r2SCAN run on c-elemental silicon, O_i–O_i pair, charge 0 (remark: such values missed their lab check; one k-point can split like atoms by about 0.3 eV; the frozen core may make Si's shifts 10 to 20% too large) finished: initial-state ΔBE(Si 2p) vs. defect-free crystal (single atom at r = 1.0 Å from defect center) = 0.45 eV, initial-state ΔBE(Si 2p) vs. defect-free crystal (single atom at r = 2.1 Å from defect center) = 0.33 eV, average initial-state Si 2p core-level shift (CLS, binding-energy scale) from pristine bulk for 2 atoms in the shell 2.9 Å from the defect center, lower in value of the shell's 2 environments = -0.29 eV, initial-state ΔE_B(Si 2p) w.r.t. perfect crystal (one atom at r = 2.9 Å from defect center, higher-valued of 2 site types at this r) = 0.36 eV, initial-state ΔBE(Si 2p) vs. defect-free crystal (single atom at r = 3.3 Å from defect center) = -0.08 eV, initial-state ΔBE(Si 2p) vs. defect-free crystal (single atom at r = 3.7 Å from defect center) = -0.24 eV